Calculated properties

- hydroxylated monoclinic HfO2(-111), with 2.3 terminal OH, 2.3 bridging OH and 2.3 H2O per nm², N atom (in C6H18N3Sn; bonded to 2 C and Sn, and to Hf of the surface) of the adsorbed product of the step O-H* + Sn(NMe2)4 → O-Sn(NMe2)3* + HNMe2, coverage 0.76 per nm²: r2SCAN+rVV10 (remark: the product may have lower forms) minimum bond distance r_min(N–C) 1.47 angstrom, longest N–C bond length 1.48 angstrom, N-Sn bond distance 2.21 angstrom, distance from adsorbate N to the bonded surface Hf atom 2.43 angstrom, height above the topmost non-hydrogen atom of the adsorbate-free surface 0.5 angstrom
- AlTa₂C in P6₃/mmc, #194, vacancy-mediated migration of nickel, occupying the Al lattice site, associated with a missing Al atom: RPBE on r2SCAN geometries (remark: not checked against measurements) vacancy–solute binding energy, positive for attraction -0.12 eV
- N/Ti(0001) penetration TS, between the most favorable on-surface site and the most favorable site in the first 2.15 Å below the surface, 1.9 N atoms/nm²: rev-vdW-DF2 (remark: magnetic, but relaxed without spin) N height above the topmost atoms of the clean surface -0.39 angstrom, closest nitrogen–titanium contact distance 1.98 angstrom, q_Bader(N) -1.70 e
- monoclinic As₂Se₃ in P2₁/c, #14, tungsten-for-arsenic substitution (W_As), Wyckoff site 4e with 3 Se neighbors at an average distance of 2.43 Å, chemical potentials set to those of the pure elements: rev-vdW-DF2 with HSE06 band edges (remark: a lower state may be missing; not checked against measurements) defect formation energy with E_F halfway between the VBM and CBM 1.71 eV, ground-state defect charge for E_F − E_V = E_g/2 0.00 e
- TiSi₂(111) surface reaction SiH₃CH₃* → SiH₂CH₃* + H* (C54 structure, Si-terminated slab, 15.4 at./nm² of preadsorbed F), periodic surface cell of 1.36 square nanometres: optB88-vdW//rev-vdW-DF2 (remark: the same calculation in rev-vdW-DF2 missed its lab check on clean surfaces' barriers; the layer has a lower arrangement that the search missed; the surface itself rearranges; counts from the reactant's rearranged layer; the top may be too high, as its layer is in a higher form than the reactant's; may include a further rebuilding of the surface) TS energy vs. gas-phase reactant 1.68 eV
- Mn at the coincidence interface of Ir(111) with N-terminated TiN(111), one solute atom per 1.02 nm², matched at 16:13 surface cells, rotated by 13.9°, TiN strained by 0.8% and 0.8%: GGA-PBEsol (remark: the same calculation in r2SCAN missed its lab check; an idealized interface, with no sites tried inside the TiN) Rice-Wang embrittlement energy per solute atom, signed negative for embrittlers and positive for cohesion enhancers, solute ending up on the Ir fracture surface -0.45 eV
- cubic SrTiO3 in Pm-3m, Au on Sr's site: HSE (remark: spin-orbit coupling matters here, and is left out; less sure for a partly filled d or f shell; the host's gap is unsure) transition level ε(-1/+1) measured from the VBM 1.77 eV, transition level ε(-1/+1) measured down from the CBM 1.56 eV
- pristine Al(111), ordered monolayer of the carboxylic acid C7HF5O2 (R-COOH → RCOO* + ½ H2, R = pentafluorophenyl), Γ = 2.9 molecules nm⁻², 1/cell: BEEF-vdW on rev-vdW-DF2 geometries (remark: not checked against measurements; a thicker slab binds a little more weakly) energy change per molecule on reaction of the gas with the uncoated surface (negative if energy is released) -2.01 eV
- gas-phase dissociative ionization e⁻ + CoH(cod) → Co(cod)⁺ + H + 2 e⁻, cod: 1,5-cyclooctadiene: B2GP-PLYP-D3(BJ)//ωB97X-D3(BJ) (remark: not checked against measurements; the double hybrid and the other functionals disagree; a ground state's spin is unsure; spin-contaminated; an electronic state is unsure) thermochemical onset at 0 K 7.16 eV
- initially bare Rh(100), after adsorbing 10.5 I per nm², 1.15 nm² cell: r2SCAN+rVV10 (remark: a rebuilt layer, which a real surface needn't reach; its electronic state is in doubt; r2SCAN+rVV10's magnetism here may be an artefact) mean Bader charge of added I bonded to 4 Rh 0.06 e, average I–Rh distance for added I with 4 bonded Rh neighbours 2.669 angstrom
- Ru substituting for Si at the (114)[1-10] symmetric tilt grain boundary in C11b WSi2, one solute atom per 0.82 nm²: r²SCAN (remark: not checked against measurements; the fracture surfaces are metastable) Rice-Wang change in work of separation per solute atom, solute left in its as-cleaved position (negative if embrittling) 1.38 eV, change in ideal work of separation per area, solute remaining where cleavage leaves it 0.27 J/m^2, segregation energy at the free surface without solute redistribution after cleavage, zero at a substitutional site in bulk WSi₂ (negative = segregates) -2.30 eV
- surface reaction between Zn(C₂H₅)₂* and WOF₄* giving Zn(C₂H₅)₂F* and WOF₃* on tungsten (110): rev-vdW-DF2 (remark: this method puts whole depositions too far uphill; an adsorbate has partly split) reaction energy relative to isolated adsorbed species, without coadsorbate interactions -0.56 eV
- Ir(111) with one fcc-bound O atom per four top-layer Ir atoms (2×2 periodicity), surface Ir atom (bonded to 9 Ir, and to Cl of the adsorbate; 1.2 Å below the adsorbate-free surface's top heavy atom; one of 2 alike) beside intact adsorbed NbCl5, at a coverage of 0.98/nm²: r2SCAN+rVV10 (remark: partly dissociated, with a bond stretched by over 18%; at best metastable, as a reacted form is lower; a bond of the surface opens) minimum Ir–Ir bond length 2.68 angstrom, largest bond length d(Ir–Ir) 2.75 angstrom, length of the Ir-Cl bond to the adsorbed species 2.37 angstrom
- amorphous Ta₄₀W₃₅Si₂₅ with one Ta atom replaced by Pt, averaged over sites: r²SCAN (remark: a learned potential made the glass) q_Bader(Pt) -1.32 e, V_Bader(Pt) 19.6 Å³, magnetic moment of Pt 0 μ_B, first-neighbour distance of the Pt atom 2.46 angstrom
- planar-constrained hexagonal h-GaN with 16.7% of the cations replaced by Zn and 16.7% by Hf, ε_xx = ε_yy = +2% referred to the wurtzite phase's (0001) plane, one SQS realization, Ga₃₂Zn₈Hf₈N₄₈: r2SCAN+rVV10 average Bader charge of Ga 1.69 e, average Bader charge of Zn 1.12 e, average Bader charge of Hf 2.36 e, average Bader charge of N -1.70 e
- polar orthorhombic (Pca21) ZrO2 with Er on 6.25% of the cation sites and compensating vacancies on 1.56% of the O sites, (111) film at -2% biaxial strain, one quasi-random Zr30Er2O63 cell: r2SCAN+rVV10 avg. polar displacement of anions vs. ideal fluorite lattice sites 0.279 angstrom